compound, symmetry, case, theory, remark, result, measured
CsPbAs, R3m, -, r2SCAN, -, enthalpy of formation -0.48 eV atom⁻¹, -
TiSe2, Fd-3m, -, r2SCAN, -, theoretical density 5.046 g/cm^3; average distance from each atom to its closest neighbor 2.561 Å; lattice constant a 10.27 Å; mean separation ⟨d⟩ between selenium and its 3 closest neighbors 2.561 Å, "TiSe2 (hexagonal, P-3m1): density 5.26 g/cm³"
tetragonal LaWN2, "P4/mmm, tetragonal", -, r2SCAN+rVV10, -, mean density of states in a window of roughly ±0.4 eV centred on E_F 0.316 states/eV per atom, -
B2 rhodium aluminide, "Pm-3m, cubic", -, MS2, -, calculated band gap E_g 0.00 eV, -
trigonal Sr2MnZnO2Se2, "P3m1, trigonal", -, PBEsol, -, V/N 20.6 Å3/atom, -
tetragonal Sc3Ru2Co, "P4/mmm, tetragonal", -, AM05, -, mean density of states in a window of roughly ±0.4 eV centred on E_F 0.840 states/eV per atom, -
tetragonal KRbCu2C4, "P4/mmm, tetragonal", 1 + 1 superlattice, PET-MAD-S 1.6+D3(BJ) (machine-learned potential), -, VRH shear modulus G 16.34 GPa; Young's modulus E in the Hill approximation 42.24 GPa; single-crystal elastic constant C11 28.47 GPa; single-crystal elastic constant C12 18.06 GPa; single-crystal elastic constant C13 -2.66 GPa; single-crystal elastic constant C33 335.0 GPa, -
OsN2, Pnnm, -, RPA@r2SCAN, -, enthalpy of formation 0.62 eV atom⁻¹, -
hexagonal Ti3Hf, "P63/mmc, hexagonal", -, LDA, doubtful: it includes the strain energy of another functional's geometry, enthalpy of formation 0.04 eV atom⁻¹, -
hexagonal HfZrCS, "P-6m2, hexagonal", -, N12, -, V/N 14.4 Å3/atom, -
Sc3InSe6, R3, -, rSCAN, -, calculated band gap E_g 1.23 eV, -
tetragonal BaPtRuGe2, "I-4m2, tetragonal", -, PBEsol, -, mean density of states in a window of roughly ±0.4 eV centred on E_F 0.360 states/eV per atom, -